{"compound": "oxygen vacancy near the a-HfO₂/a-InGa₃Zn₂O₈ interface", "system": "0.9 Å into the amorphous HfO2 from interface 2, at a site bonded to 2 Hf + 1 Zn", "method": "HISS", "remark": "one site in one model; shallow levels aren't counted; a lower structure may be missing", "Fermi-level-independent charge state in the band gap of amorphous InGa₃Zn₂O₈ [e]": 2}
{"compound": "oxygen vacancy near the a-Al₂O₃/a-InGa₃Zn₂O₈ interface", "system": "3.2 Å into the amorphous Al2O3 from interface 1, at a site bonded to 4 Al", "method": "HISS", "remark": "one site in one model; shallow levels aren't counted; a lower structure may be missing", "Fermi-level-independent charge state in the band gap of amorphous InGa₃Zn₂O₈ [e]": 2}